Computed values

HSE06 predicts that W_Mg in ordered Mg₀.₂₅Zn₀.₇₅Se (space group P4̄3m) (alloy with ordered site occupancies) has a most positive stable charge state of 2 e and a lowest charge state that is stable of 0.00 e.
r2SCAN ΔSCF predicts that Be on Ga's site next to S on As's site in zinc-blende GaAs (space group F-43m) (charge 0, atom: Be with 1 S at 2.29 Å and 3 As at 2.30 Å, part of the defect) (remark: such values missed their lab check, which had only other elements; one k-point can split like atoms by about 0.3 eV; functionals differ on Be's initial-state shifts) has an initial-state contribution to the Be 1s core-level shift relative to substitutional Be on the Ga site in charge state -1 of 0.68 eV and a final-state contribution to the Be 1s core-level shift relative to Be on the Ga site in charge state -1 of 0.16 eV.
PBEsol predicts that ruthenium monosilicide (space group Pm3̄m) (compression ∥ [110], all other σ_ij = 0) has a compressive true stress σ_true at 0.8% compressive strain of 2.02 GPa, a compressive true stress σ_true at 2% compressive strain of 5.56 GPa, a compressive true stress σ_true at 4% compressive strain of 12.8 GPa, a compressive true stress σ_true at 6% compressive strain of 20.8 GPa and a compressive true stress σ_true at 8% compressive strain of 29.4 GPa.
r2SCAN+rVV10//rev-vdW-DF2 gives the reaction Cu(dmap)2* + H* → Cu(dmap)* + Hdmap* on Al/Cu-terminated η2-CuAl(001) (axes b < c < a) (Hdmap: 1-dimethylamino-2-propanol, dmap: 1-dimethylamino-2-propoxide) (remark: this method puts whole depositions too far uphill) an energy of reaction with all species adsorbed separately of 0.43 eV.
PBEsol gives the band of the bend of CH bonded to two C and Ru (mixed with the bend of CH bonded to two C and two Ru; the 2nd highest in wavenumber of 6 such; one mode per cell) at the reacting site before the step C5H5* → C5H4* + H* (earlier: Cp is adsorbed alone) on clean Ru(0001) (cell area 1.0 nm²) (remark: not checked against measurements) an IR intensity per cell from the dynamic dipole normal to the surface of 0.0 km/mol.
DD-PBE0 on HSE06 geometries gives a vacancy of Ga next to interstitial H in zinc-blende GaP (space group F-43m) (charge -1, spin 1/2, about Cs symmetry, nucleus: P with 3 Ga at 2.32 to 2.34 Å, 3.67 Å from the atom with the most spin, mean of 2 alike) a ∫(ρ↑ − ρ↓) dV over the atom's Voronoi cell of 0.057 electrons.
r2SCAN molecular dynamics predicts that the N primary knock-on atom (PKA) in gallium nitride (space group P6₃mc) (B4 (wurtzite) structure, knock-on atom with 4 bonds to Ga, 192-atom box at 0 K, knock-on direction [0.19 0.81 -1 0.17], 14° from aiming at a first neighbour, Ga atom at forward distance 1.9 Å and lateral offset 0.5 Å, one simulation with 20.6 eV initial kinetic energy) has a ΔE_pot at 291.63 fs (relative to the pristine crystal) of 13.16 eV and a ΔE_pot at 438.37 fs (relative to the pristine crystal) of 11.29 eV.
HSE06 on r2SCAN geometries gives a Ga atom (bonded to 5 O; to 4 O without the defect; 2.52 Å from the defect) at interstitial H (charge -1; as a hydroxyl; nearest metals Ga at 2.5 Å, Ga at 2.5 Å, Ga at 2.5 Å, Zn at 2.6 Å and Ga at 3.2 Å) in amorphous gallium zinc oxide with an atomic Ga:Zn ratio of 5:1 (remark: such values missed their lab check; a learned potential made the glass; metals trap two of the electrons) a ⁷¹Ga quadrupole coupling C_Q (eQV_zz/h) of 19.5 MHz.
PBEsol ΔSCF on r2SCAN+rVV10 geometries gives an O atom (in MoO2; bonded to Mo) of the adsorbed product of the step O-H* + O-MoO2Cl* → (O)2MoO2* + HCl (earlier: MoO2Cl2 binds at O-H and loses Cl as HCl) on hydroxylated monoclinic HfO2(-111), with 2.3 terminal OH and 2.3 bridging OH per nm² (coverage 0.76 per nm²) (remark: its lab check passed, but had no case like this; the product may have lower forms) an O 1s BE (vs. E_vac of the adsorbate-free surface, one-point calibration to experiment) of 535.39 eV and an O 1s CLS relative to the substrate component of 0.04 eV.
r2SCAN-D4/SMD//B3LYP-D4 gives the aqueous reaction in which the HO₂⁻ anion oxidizes the germanium–silicon bond of the SiGe model cluster Ge(SiH₃)F₂-SiH₃ (extra explicit H2O: 3, etchant: 1 mol/L, reaction type: multistep oxidation) (remark: this method missed its lab check; rough, as its top isn't a saddle; ωB97M-V's barriers for Ge and SiGe are far above those from measured etch rates) a ΔG‡ at 25 °C (maximum rise in G from the reactants or any prior on- or off-path minimum) of 56.7 kJ/mol and a per-bond log10 TST rate (rate in s⁻¹) for 1 M etchant at T = 25 °C of 2.9.
HSE06 predicts that Mg on C's site next to Si on C's site in C (space group Fd-3m) (in its lowest form at each charge) has a lowest principal value of the elastic dipole tensor for q = +1, E_F = E_VBM (positive = expansive) of 14.6 eV, an intermediate principal value of the elastic dipole tensor (positive = expansive) for charge state +1, Fermi level at the VBM of 60.6 eV and a largest eigenvalue of the defect force-dipole tensor at charge +1, with the Fermi level at the valence band edge (positive when the defect expands the lattice) of 62.9 eV.
HSE06 gives Ta on Si's site in ZrSiO4 (space group I41/amd) (remark: spin-orbit coupling matters here, and is left out; less sure for a partly filled d or f shell; the carriers may be the host's own; a charge may not be stable; the host's gap may be too narrow; this method missed its lab check) a (-2/0) thermodynamic transition level above the valence band edge of 5.97 eV, a (-2/0) thermodynamic transition level below the conduction band edge of 0.49 eV, a (-3/-2) thermodynamic transition level above the valence band edge of 6.07 eV and a (-3/-2) thermodynamic transition level below the conduction band edge of 0.39 eV.
r2SCAN+rVV10 gives a C atom (in C2H6In; bonded to 3 H and In; one of 2 alike) of the adsorbed product of the step O-H* + InMe3 → O-InMe2* + CH4 on TiN(111), with a full layer of O in the places of the next N, and H on one O in three (coverage 1.08 per nm²) (remark: an idealized termination; the product may have lower forms) a d_C-H of 1.09 Å, a d_C-In of 2.15 Å and a Δz above the uppermost heavy atom of the adsorbate-free surface of 2.7 Å.
G0W0@ωB97X-D3(BJ)//ωB97X-D3(BJ) predicts that gaseous GeCl3(OtBu) (name: (tert-butoxy)trichlorogermane) (remark: not checked against measurements) has a BE of occupied level 19 (levels counted from the highest, degeneracies grouped) of 22.9 eV, a BE of occupied level 20 (levels counted from the highest, degeneracies grouped) of 25.2 eV, a BE of occupied level 21 (levels counted from the highest, degeneracies grouped) of 25.4 eV, a BE of occupied level 22 (levels counted from the highest, degeneracies grouped) of 26.4 eV and a BE of occupied level 23 (levels counted from the highest, degeneracies grouped) of 31.2 eV.
RPBE predicts that Co at the coherent interface of Ir(111) with Ru(0001) (one solute atom per 0.77 nm², matched at 1:1 surface cells, rotated by 0°, Ru strained by 0.5% and 0.5%) (remark: the same calculation in r2SCAN missed its lab check; an idealized interface, with no sites tried inside the Ru; the conductor would break within itself first) has a change in ideal work of separation per segregant atom, Rice-Wang thermodynamic model, segregant on the Ir fracture surface (negative if embrittling) of -0.22 eV.
r2SCAN with half a core hole predicts that an O atom (neighbours Ga at 1.86 Å (which has 4 O), Ga at 1.92 Å (4 O), Ga at 1.95 Å (3 O); 2.98 Å from the defect) at an O vacancy (charge 0; the missing O was bonded to 2 Ga and 1 Zn; nearest metals Ga at 1.6 Å, Ga at 1.7 Å, Zn at 1.8 Å, Ga at 3.7 Å and Zn at 3.9 Å) in a-In–Ga–Zn–O with cation ratio In:Ga:Zn = 1:3:2 (broadening of 1 eV, energy axis shifted so the ZnO peak matches experiment) (remark: such values missed their lab check; a learned potential made the glass) has an O K-edge absorption threshold (taken at a cross-section of 0.25 Mb) of 532.40 eV, an O K-edge XAS intensity-weighted average energy (IWAE, 528–548 eV) of 539.18 eV, a 1st peak energy in O K-XANES (of 3 peaks) of 535.6 eV, a hν at the 2nd of 3 O K-edge absorption maxima of 538.6 eV and an O K-edge XANES peak position (peak 3 of 3) of 546.9 eV.
r2SCAN predicts that F on C's site next to Si on C's site in 4H-SiC (space group P63mc) (4H polytype, charge 0, C1 symmetry, atom: the defect's F, with 1 Si as neighbours) has a largest eigenvalue of the on-site force-constant matrix (all other atoms held fixed) of 25.6 eV/Å², an on-site IFC (intermediate axis, other atoms fixed) of 4.78 eV/Å² and a lowest eigenvalue of the single-atom Hessian (all other atoms frozen) of 2.94 eV/Å².
r2SCAN ΔSCF on r2SCAN+rVV10 geometries gives a surface P atom (bonded to 3 In, and to O of the adsorbate; 0.2 Å below the adsorbate-free surface's top heavy atom) beside reacted H2O2 (split into O (on P) and H2O (on In)) on bare InP(110) (coverage 0.68 per nm²) (remark: its lab check passed, but had no case like this; other products may be lower) a P 2p3/2 BE (vs. E_vac of the adsorbate-free surface, one-point calibration to experiment) of 134.80 eV, a P 2p3/2 CLS relative to the substrate component of 1.48 eV, an initial-state term of ΔE_B(P 2p3/2) relative to the substrate line of 1.10 eV and a final-state component of the P 2p3/2 CLS (referenced to the substrate line) of 0.38 eV.
PBE0-D3(BJ) on r2SCAN+rVV10 geometries predicts that the reaction Ge-S + HCl → Ge-Cl + H-S of one molecule with one Ge-S bond in non-crystalline GeS₂ (one representative site, d(Ge–S) = 2.27 Å, ∠Ge–S–Ge = 82°, attacked Ge bound to 4 S, leaving S to 2 Ge) (remark: a learned potential made the glass) has a computed gamma-point energy gap of the simulation cell before exposure to the molecule of 3.00 eV, a computed zone-center band gap of the supercell with the intact molecule next to the reaction site of 3.04 eV and a computed Γ–Γ gap of the periodic cell in the product configuration of 2.98 eV.
r2SCAN+rVV10 on r2SCAN geometries predicts that (001) cleavage through a layer of interstitial B in molybdenum disilicide (space group I4/mmm) (C11b structure with 2.44 B atoms per nm² (equivalently 1 per 4 2D primitive cells), neutral cell, separation between planes 1.33 Å apart, both cleavage faces terminated by Si) (remark: not checked against measurements) has a change in the work of rigid separation from the pure host value, per boron atom of -1.85 eV, a critical stress σ_c for rigid cleavage, estimated at the r²SCAN peak-stress opening of 33.2 GPa and a relative change in maximum cleavage stress with respect to the pristine crystal, estimated at the separation where the r²SCAN traction peaks of -8.7 %.
HSE06 predicts that the Li_Ga-F_O associate in β-gallium oxide (charge +1, spin 1, on the Ga site with 4 O at a mean 1.84 Å and the O site with 3 Ga at a mean 1.91 Å, about Cs symmetry, nucleus: Ga with 6 O at 1.93 to 2.07 Å, 2.01 Å from the atom with the most spin, mean of 2 alike) (remark: the isotropic part lacks core polarization) has an A_iso(⁶⁹Ga) of -28.6 MHz and a Ga-69 dipolar hyperfine constant A_dip (A∥ = A_iso + 2A_dip) of -0.27 MHz.
HSE06 on r2SCAN geometries predicts that Cd_B-doped cubic BN (F-43m) at 3.12% B-site occupancy (2.7×10^21 cm^-3) (periodic neutral impurities, r2SCAN lattice of the undoped host, spin-orbit coupling neglected) (remark: not checked against measurements) has a magnetic moment per dopant atom of 1 Bohr magnetons, an on-site magnetic moment of cadmium of 0.14 Bohr magnetons and a magnetic moment on the neighbours of Cd of 0.48 Bohr magnetons.
PBEsol gives Al3Sc (space group Pm-3m) (L12 structure, in uniaxial strain normal to (111), lateral lattice held) a true stress in tension at 18% strain of 15.8 GPa, a true stress in tension at 21% strain of 15.9 GPa, a true stress in tension at 24% strain of 15.8 GPa, a true stress in tension at 27% strain of 15.7 GPa, a true stress in tension at 30% strain of 15.6 GPa and a true stress in tension at 33% strain of 15.4 GPa.
r2SCAN+rVV10 gives a Si•(O₂Si) dangling bond near the Si(110)/SiO₂ boundary (1.4 Å into the amorphous SiO2 from interface 1, total charge 0, reaction: Si-Cl + H2O → Si-OH + HCl) (remark: one path at one site in one model; a higher saddle may be missing; not checked against measurements) a ΔE‡ (forward) of 1.08 eV and a reverse energy barrier of 1.11 eV.